According to HSE06, monoclinic CsTlTe$_{2}$ (space group C2/c) has a calculated least direct gap of 1.40 eV.
According to HSE06, orthorhombic SiSe$_{2}$ (space group Ibam) has a calculated least direct gap of 3.05 eV and a calculated band gap with spin-orbit coupling of 2.92 eV. Experiment gives SiSe2 (phase not stated) a band gap of 2.4 eV.
According to HSE06, tetragonal Cs$_{2}$AuI$_{5}$ (space group I4mm) has a calculated least direct gap of 1.20 eV.
At the r2SCAN level, triclinic K$_{2}$LiV$_{5}$O$_{14}$·5H$_{2}$O (space group P-1) shows a calculated least direct gap of 2.61 eV.
According to HSE06, triclinic Cu$_{2}$Mo$_{4}$O$_{13}$ (space group P-1) has a calculated least direct gap of 1.77 eV.
At the HSE06 level, ZnRuP2O7 (space group P21/c) shows a calculated least direct gap of 3.50 eV.
According to HSE06+D3, W2O5(SO4) (space group P21/c) has a calculated least direct gap of 2.81 eV, a calculated band gap with spin-orbit coupling of 2.72 eV, a density of 5.96 g/cm³ and an energy above competing phases of 25 meV/atom.
At the HSE06+D3 level, monoclinic SbAsSe$_{3}$ (space group P2$_{1}$/c) shows a calculated least direct gap of 1.60 eV, a calculated band gap with spin-orbit coupling of 1.31 eV, a density of 5.76 g/cm³ and an energy above competing phases of 23 meV/atom.
According to HSEsol, rhombohedral AuGaO$_{2}$ (space group R-3m) has a calculated least direct gap of 2.65 eV, a calculated band gap with spin-orbit coupling of 1.02 eV, a density of 10.60 g/cm³ and an energy above competing phases of 16 meV/atom.
At the HSE06 level, orthorhombic LaTa$_{3}$O$_{9}$ (space group Pnma) shows a calculated least direct gap of 4.34 eV and a calculated band gap with spin-orbit coupling of 4.31 eV. Measurements on LaTa3O9 (perovskite) find a band gap of 3.87 eV.
At the HSEsol level, Zn2ZrTiN4 (space group P3m1) shows a calculated least direct gap of 2.45 eV, a calculated band gap with spin-orbit coupling of 2.43 eV, a density of 6.06 g/cm³ and an energy above competing phases of 51 meV/atom.
According to r2SCAN+U, double perovskite NiMnIn$_{2}$O$_{6}$ has a calculated least direct gap of 1.94 eV.